Experimentally, Fe2O3 (γ, Fd-3m) has a saturation moment per atom of 0.49 μB (approximate). Calculations on monoclinic Fe2O3 (iron(III) oxide) in C2/m with r2SCAN+U yield a magnetic moment of 0.00 μB per atom.
Calculations on pyrite-type SnO2 in Pa-3 with DFT-r2SCAN yield a magnetic moment of 0.00 μB per atom.
Calculations on orthorhombic CoRhSi in Pnma with DFT-r2SCAN yield a magnetic moment of 0.46 μB per atom.
Calculations on monoclinic La3YS6 in C2/m with DFT-r2SCAN yield a magnetic moment of 0.00 μB per atom.
Calculations on monoclinic Ca7Mg2N6 in C2/m with r2SCAN+U yield a magnetic moment of 0.00 μB per atom.
With DFT-r2SCAN, we obtain for tetragonal Ta8Si4BiSb3 in I422 a magnetic moment of 0.00 μB per atom.
Calculations on rhombohedral AlTe (aluminum monotelluride) in R-3m with vdW-DF-cx yield a magnetic moment of 0.00 μB per atom.
With HSEsol, we obtain for triclinic Mg4Be7SiTe12 in P1 a magnetic moment of 0.00 μB per atom.
With DFT-r2SCAN, we obtain for rhombohedral CsHf2N3 in R-3m a magnetic moment of 0.00 μB per atom.
Calculations on Co2Ni5Ga4Sb4 in R-3m with r2SCAN+rVV10 yield a magnetic moment of 0.00 μB per atom.
Calculations on tetragonal Pt4Ga3I in P4/mmm with r2SCAN+rVV10 yield a magnetic moment of 0.00 μB per atom.
With DFT-PBEsol, we obtain for tetragonal YFe11Si in P4/nmm (remark: the magnetic order is undecided) a magnetic moment of 1.59 μB per atom.